DFT results

r2SCAN run on NaNdO₂(001) surface (No. 141) finished: γ_surf = 0.7 J m-2
r2SCAN+U run on CaCoSi₄O₁₀ (No. 130) (remark: the magnetic order is undecided) finished: max. atomic moment = 2.56 μB, net magnetization = 0.17 T, energy change from FM to the most stable non-FM ordering = 0.0 meV per magnetic atom